{"compound": "amorphous InGaZnO4 of low density (5.53 g/cm³)", "system": "H atom (of a hydroxyl; nearest O at 0.993 and 1.83 Å; its O has Ga at 1.90 Å (which has 5 O), Zn at 2.10 Å (4 O), Zn at 2.13 Å (4 O)) at interstitial H (charge +1; as a hydroxyl; nearest metals Ga at 2.3 Å, Zn at 2.4 Å, Zn at 2.5 Å, Zn at 2.5 Å and Ga at 2.9 Å)", "method": "HSE06 on r²SCAN geometries", "remark": "such values missed their lab check, which had only other elements; a learned potential made the glass", "quadrupolar coupling C_Q(²H) [MHz]": 0.213, "quadrupole asymmetry parameter η": 0.10}
{"compound": "HfZrO4", "space_group": "Pc", "system": "W on Hf's site next to a vacancy of Hf, polar orthorhombic phase, Hf and Zr in alternate (001) planes, charge -3, spin 1/2, about C1 symmetry", "method": "HSE", "sum of Hf atomic spin populations [electrons]": 0.01, "sum of O atomic spin populations [electrons]": 0.22, "sum of W atomic spin populations [electrons]": 0.74, "sum of Zr atomic spin populations [electrons]": 0.04}
{"compound": "V_O near the a-La2O3/a-SiO2 interface", "system": "1.5 Å into the amorphous La2O3 from interface 2, at a site bonded to 4 La", "method": "HISS", "remark": "one site in one model; shallow levels aren't counted; the defect moves or rebonds away from this site; a nearby site is lower; a lower state of another sort isn't counted; a lower structure may be missing", "lowest-formation-energy charge state with the Fermi level at the valence band edge of amorphous La2O3 [e]": 2, "charge state of lowest formation energy at the conduction band minimum of amorphous La2O3 [e]": -1}
{"compound": "hexagonal titanium diboride (TiB2)", "space_group": "P6/mmm, No. 191", "system": "migration of the gold interstitial", "method": "optB86b-vdW on r²SCAN geometries", "remark": "not checked against measurements; may not be converged with the cell's size", "transition-state solution energy of Au, highest saddle, vs. elemental bulk Au [eV]": 13.91}
{"compound": "single Mg_Rh defect on a site 0.7 Å under the stepped (211) surface of Rh", "method": "RPBE on rescaled rev-vdW-DF2 geometries", "remark": "the same calculation in rev-vdW-DF2 missed its lab check on pure metals", "energy to replace one rhodium atom with magnesium using the elemental solids as reservoirs [eV]": -1.40, "energy of segregation from the corresponding site 4.5 Å deep to this site (negative if favorable) [eV]": -0.78}
{"compound": "In-Ga-Zn oxide (amorphous, 4:1:1 metal atomic ratio)", "system": "O atom (bonded to 2 In and 1 Ga; 2.71 Å from the defect) at interstitial H (charge +1; as a hydroxyl; nearest metals Ga at 2.3 Å, Ga at 2.6 Å, In at 2.7 Å, Zn at 3.2 Å and In at 3.2 Å)", "method": "r²SCAN", "remark": "such values missed their lab check; a learned potential made the glass", "C_Q(¹⁷O) [MHz]": 3.38, "quadrupole asymmetry parameter η": 0.37}
{"compound": "TaN", "space_group": "Fm-3m", "system": "free-standing 0.44 nm thick (100) film, 2 atomic layers, 300 K, current along [001]", "method": "RPBE on rescaled r²SCAN geometries", "remark": "not checked against measurements", "ballistic electrical conductance per unit width with a rigid -0.2 eV shift of the Fermi level [G₀/nm]": 8.01, "ballistic electrical conductance per unit width with a rigid -0.1 eV shift of the Fermi level [G₀/nm]": 8.37, "ballistic electrical conductance per unit width with a rigid +0.1 eV shift of the Fermi level [G₀/nm]": 9.11, "ballistic electrical conductance per unit width with a rigid +0.2 eV shift of the Fermi level [G₀/nm]": 9.25}
{"compound": "bare β-Si3N4(10-10)", "system": "C atom (in CH3Ga; bonded to 3 H and Ga) of reacted GaMe3 (split into CH3Ga (on N) and 2 × CH3 (on Si)), coverage 0.76 per nm²", "method": "r²SCAN+rVV10", "remark": "other products may be lower", "internuclear distance of the carbon-hydrogen bond [Å]": 1.09, "internuclear distance of the carbon-gallium bond [Å]": 1.92, "vertical distance above the highest heavy atom of the adsorbate-free surface [Å]": 3.1}
{"compound": "a-SiO2 between two Ru(0001) contacts (1.1 extra O/nm²)", "system": "O atom (bonded to 1 Si at 1.66 Å, 1 Al at 1.88 Å and 1 Ru at 2.20 Å; bonded to the added Al; 1.6 Å into the amorphous SiO2 from the electrode's outer plane) at Al on Ru's site (in the electrode's outer plane) in a stack", "method": "PBEsol ΔSCF on r²SCAN geometries", "remark": "atoms' shifts narrowly missed their lab check; one small model of the interface", "O 1s CLS vs. the same atom with the defect absent [eV]": 0.30, "initial-state contribution to the O 1s core-level shift relative to the same atom without the defect [eV]": -0.10, "final-state (screening) contribution to the O 1s binding energy shift relative to the same atom in the defect-free structure [eV]": 0.40}
{"compound": "reaction HfH(NH2)CpCl2* → HfHCpCl2* + NH2* on Hf/N-terminated HfN(100)", "method": "optB88-vdW//rev-vdW-DF2", "remark": "this method puts whole depositions too far uphill", "ΔE_rxn (species adsorbed separately) [eV]": 0.21}
{"compound": "α-cristobalite SiO2(101) surface with 4.9 single silanol groups/nm²", "system": "reaction Sn-O-H* + SiH3(NiPr2) → Sn-O-SiH3* + HNiPr2 (next cycle's ligand exchange; following O-H* + SnCl4 → O-SnCl3* + HCl and then O-SnCl3* + H2O → O-SnCl2(OH)* + HCl and then O-SnCl2(OH)* + H2O → O-SnCl(OH)2* + HCl and then O-SnCl(OH)2* + H2O → O-Sn(OH)3* + HCl; the grafted Sn is bonded to one O and one OH of the surface), 1.63 nm² cell", "method": "rev-vdW-DF2//r²SCAN+rVV10", "remark": "r2SCAN+rVV10 missed its lab check on barriers; a barrierless path may exist; other bonds change too; the starting surface has a lower form", "reverse activation energy (largest rise from a minimum to a saddle point) [eV]": 1.26, "maximum rise in energy from any state to a later one on the full reaction and desorption profile [eV]": 0.82}
{"compound": "beta-Ga2O3", "space_group": "C2/m", "system": "Hf on Ga's site next to In on Ga's site, charge +1, on the Ga site with 6 O at 1.94 to 2.07 Å", "method": "r²SCAN", "remark": "such values missed their lab check, which had only other elements", "initial-state chemical shift of the gallium 2p binding energy for one atom 2.7 Å from the centre of the defect, referenced to the perfect lattice [eV]": 0.48, "initial-state chemical shift of the gallium 2p binding energy for one atom 2.8 Å from the centre of the defect, referenced to the perfect lattice [eV]": 0.39, "initial-state Ga 2p ΔBE referenced to the defect-free host (1 atom, distance to defect center 4.1 Å, algebraic minimum over 2 nonequivalent sites at that distance) [eV]": 0.24, "Ga 2p BE shift vs. defect-free bulk in the initial-state approximation (single atom 4.1 Å from the defect centre, higher-valued of 2 environments at this distance) [eV]": 0.46, "initial-state chemical shift of the gallium 2p binding energy for one atom 4.2 Å from the centre of the defect, referenced to the perfect lattice [eV]": 0.47, "initial-state chemical shift of the gallium 2p binding energy for one atom 4.8 Å from the centre of the defect, referenced to the perfect lattice [eV]": 0.44}
{"compound": "hydroxylated monoclinic ZrO2(-111) surface (4.5 bridging OH/nm²)", "system": "surface Zr atom (bonded to 6 O, and to N of the adsorbate; 1.5 Å below the adsorbate-free surface's top heavy atom) beside intact adsorbed NEt3, coverage 0.75 per nm²", "method": "PBEsol ΔSCF on r²SCAN+rVV10 geometries", "remark": "its lab check passed, but had no case like this; less sure for a transition metal in a compound", "Zr 3d5/2 chemical shift referenced to the substrate's own Zr 3d5/2 line [eV]": -0.15}
{"compound": "Al(CH3)3 adsorbed on Al-terminated RuAl(100) precovered with 2.5 Me-amd per nm²", "system": "1.61 nm² cell, Me-amd: N,N'-dimethylacetamidinate", "method": "r²SCAN+rVV10//rev-vdW-DF2", "remark": "the same calculation in rev-vdW-DF2 missed its lab check on clean surfaces; the clean surface's cell may differ in width", "adsorption energy difference from the bare surface (positive if weaker) [eV]": 0.40}
{"compound": "wurtzite GaN", "space_group": "P63mc", "system": "Rh on Ga's site, charge 0, spin 1, about C3v symmetry, nucleus: Ga with 4 N at 1.94 to 1.96 Å, 3.15 Å from the atom with the most spin, mean of 3 alike", "method": "HSE", "remark": "the isotropic part lacks core polarization", "principal value of A(⁶⁹Ga) closest to zero [MHz]": -11.0, "gallium-69 hyperfine parameter along the principal axis of second-strongest coupling [MHz]": -12.5, "largest-magnitude principal value of the ⁶⁹Ga hyperfine tensor [MHz]": -13.1}
{"compound": "O-vacancy–H complex near the SiO2/Si0.5Ge0.5(001) interface (Si0.5Ge0.5 strained to Si)", "system": "0.3 Å into the Si0.5Ge0.5 from interface 1", "method": "HSE", "remark": "one site in one model; not checked against measurements", "passivation energy ΔE_pass w.r.t. molecular H2 at E_F − E_VBM = E_g/2 in Si0.5Ge0.5 (< 0 if exothermic) [eV]": 0.56}
{"compound": "amorphous ternary oxide containing gallium and zinc in a mole ratio of 2 to 1", "system": "Ga atom (bonded to 4 O; 3.52 Å from the defect) at an O vacancy (charge +2; the missing O was bonded to 2 Ga and 2 Zn; nearest metals Ga at 2.2 Å, Zn at 2.4 Å, Ga at 2.4 Å, Zn at 2.7 Å and Zn at 2.8 Å)", "method": "LAK on r²SCAN geometries", "remark": "such values missed their lab check; a learned potential made the glass", "⁷¹Ga QCC (C_Q) [MHz]": -11.8}
{"compound": "In-Ga-Zn oxide (amorphous, 5:1:6 metal atomic ratio)", "system": "O atom (bonded to 2 In and 2 Zn; 3.40 Å from the defect) at an O vacancy (charge +2; the missing O was bonded to 1 In and 3 Zn; nearest metals Zn at 2.2 Å, In at 2.3 Å, Zn at 2.3 Å, Zn at 2.9 Å and Zn at 3.7 Å)", "method": "r²SCAN", "remark": "such values missed their lab check; a learned potential made the glass; includes a lasting rearrangement of the glass", "C_Q(¹⁷O) [MHz]": 2.38, "quadrupole asymmetry parameter η": 0.41}
{"compound": "hexagonal indium mononitride", "system": "arsenic dopant on a nitrogen site, neutral, averaged over directions", "method": "HSE06 (partly with r²SCAN force constants) + T-matrix and Boltzmann transport", "remark": "the same calculation in r2SCAN missed its lab check", "phonon thermal conductivity at 300 K and a defect density of 1 × 10¹⁷ cm⁻³ [W/(m K)]": 132, "κ_ph (T = 300 K, n_def = 1 × 10¹⁸ cm⁻³) [W/(m K)]": 129, "phononic thermal conductivity at 300 K with 1 × 10¹⁹ defects per cubic centimetre [W/(m K)]": 110, "lattice thermal conductivity κ_L (300 K, 1e20 defects/cm³) [W/(m K)]": 63.1, "lattice thermal conductivity κ_L (300 K, 1e21 defects/cm³) [W/(m K)]": 23.7}
{"compound": "(111) surface of diamond covered with hydrogen except at the reaction site", "system": "reaction H2O(g) → OH* + H* (dissociative adsorption) at two neighbouring top atoms (bare C and bare C), 0.88 nm² cell", "method": "r²SCAN+rVV10", "remark": "not checked against measurements; a structure isn't fully relaxed; its electronic state is in doubt", "adsorption energy before reaction, E(adsorbed) − E(separated) [eV]": -0.34, "reaction energy relative to the separated reactants [eV]": -3.28}
{"compound": "Ga atom inserted into amorphous LaAlO3", "system": "mean over cells' lowest sites", "method": "HSE06 on r²SCAN geometries", "remark": "not checked against measurements; a learned potential made the glass; charge or spin leaves the guest in some cells", "(+1/0) defect level above the top of the valence band [eV]": 4.37}
{"compound": "elementary step SiH2Cl2* → SiH2Cl* + Cl* on NiSi(111) (Ni/Si termination, CH2CHCH2 precoverage 1.7 nm⁻²)", "system": "1.16 nm² cell", "method": "harmonic transition-state theory on RPBE//rev-vdW-DF2", "remark": "the saddle is mainly another motion than the bond's breaking; the reactant is unbound in this method, so this means little", "log10(k_1/s⁻¹), forward step, T = 200 °C": 7.6, "log10(k_1/s⁻¹), forward step, T = 300 °C": 8.2, "log10(k_1/s⁻¹), forward step, T = 400 °C": 8.7}
{"compound": "tetragonal Al3Hf", "space_group": "I4/mmm, No. 139", "system": "freestanding NW (wire axis ∥ [001], D = 0.77 nm), D022 structure, 24 atoms per repeat, as Al18Hf6, 300 K, current along the wire", "method": "PBEsol + non-self-consistent spin-orbit coupling on rescaled r²SCAN geometries", "remark": "not checked against measurements; partly reconstructed from the ideal cut; functionals differ widely on its moments; its moments gain little, and may vanish with more k-points; very sensitive to the Fermi level", "ballistic conductance G_b [G₀]": 2.45, "area-specific ballistic conductance G_bal/A [×10¹⁵ S/m²]": 0.412, "(G_bal/A)/(G_bal/A)_bulk": 0.875, "fraction of bulk conductivity at the same constant scattering time": 0.344}
{"compound": "arsenic vacancy near the HfO2/GaAs(110) interface", "system": "0.9 Å into the GaAs from interface 1, the upper (110) face of GaAs against HfO2, at a site bonded to 3 Ga + 1 Hf", "method": "TASK", "remark": "one site in one model; includes a wider rearrangement of the stack; the defect moves or rebonds away from this site; not converged with the cell's size; the same calculation in HSE06 missed its lab check", "ε(-1/-3) − E_VBM, GaAs [eV]": 0.94}
{"compound": "reactant-complex minimum on the gas-phase potential energy surface for the silylation ReCl5 + Si2H6 → Re(SiH3)Cl4 + SiH3Cl", "system": "triplet", "method": "ωB97X-D3(BJ) (ωB97X-V for some structures)", "entropy change from the isolated reactants at 298 K and 1 bar [J/(mol K)]": -141.2}
{"compound": "substitutional Cl on the O site in amorphous Ga-Zn-O (Ga:Zn = 1:5)", "system": "at an O site originally bonded to Ga at 1.80 Å, Ga at 1.82 Å, Zn at 1.96 Å", "method": "HSE06 (relaxed in HSE06)", "remark": "a learned potential made the glass; not checked against measurements; one site in one model; includes a lasting rearrangement of the glass", "ΔE for filling V_O with ½Cl2 (q = 0 → +1, E_F = E_CBM, negative if favorable) [eV]": -1.79, "ΔE for filling V_O with ½Cl2 (q = +2 → +1, E_F = E_CBM, negative if favorable) [eV]": -3.46}
{"compound": "pristine Si(001)(2×1)", "system": "band of the Si-H stretch of SiH bonded to Ge and two Si (one mode per cell) at the reacting site after the step SiH3Cl(g) → SiH2Cl* + H* (at the two atoms of one dimer (bare Si and bare Ge)), 2.4 nm² cell", "method": "rev-vdW-DF2", "remark": "the product may have lower forms", "average length of the bonds undergoing the stretching vibration [Å]": 1.506}
{"compound": "clean anatase TiO2(101)", "system": "ligand transfer O* + MoF6 → O-MoF5* + F*, which hands F to a top Ti atom (originally bonded to 5 O), 1.55 nm² cell", "method": "r²SCAN+rVV10", "d_F-Ti (new bond, product) [Å]": 1.78, "d_Mo-O (new bond, product) [Å]": 1.73}
{"compound": "CHCHCH(ads) → C2H2(ads) + CH(ads) on Ir(100)", "method": "r²SCAN+rVV10//rev-vdW-DF2", "remark": "not checked against measurements", "ΔE_rxn (species adsorbed separately) [eV]": -0.71}
{"compound": "Re adatom on suspended single-layer 1H-MoS2 with a single Nb_Mo substitution", "method": "r²SCAN+rVV10", "remark": "not checked against measurements; assumes that the spin changes freely; a lower state that displaces an atom of the sheet isn't counted", "E_b for penetration through the sheet, from the most stable site [eV]": 2.96}
{"compound": "amorphous ternary oxide containing indium and gallium in a mole ratio of 2 to 1", "system": "O atom (bonded to 4 In; to 4 In and 1 Ga without the defect; 3.20 Å from the defect) at an O vacancy (charge +2; the missing O was bonded to 1 In and 2 Ga; nearest metals Ga at 2.6 Å, In at 2.7 Å, In at 2.9 Å, Ga at 2.9 Å and Ga at 3.5 Å)", "method": "r²SCAN", "remark": "such values missed their lab check; a learned potential made the glass; includes a lasting rearrangement of the glass", "C_Q(¹⁷O) [MHz]": 1.64, "quadrupole asymmetry parameter η": 0.74}
{"compound": "amorphous In-Ga-Zn oxide (In:Ga:Zn = 1:2:1)", "system": "O atom (of a hydroxyl; neighbours Ga at 1.89 Å (which has 5 O), Ga at 2.05 Å (5 O); H at 1.001 Å; 1.0 Å from the defect) at interstitial H (charge +1; as a hydroxyl; nearest metals Ga at 2.4 Å, Ga at 2.4 Å, Zn at 2.6 Å, Zn at 2.7 Å and In at 2.8 Å), 1 eV broadening, energy scale calibrated to ZnO's measured peak", "method": "r²SCAN with a full core hole", "remark": "such values missed their lab check; a learned potential made the glass", "O K-edge absorption onset at a cross section of 0.25 Mb [eV]": 533.77, "E_centroid (O K-edge XAS, 528–548 eV) [eV]": 539.44, "energy position of peak 1 of 2 in the O K-edge X-ray absorption near-edge structure [eV]": 535.6, "E_peak (O K-edge XAS, 2nd of 2 peaks) [eV]": 539.4}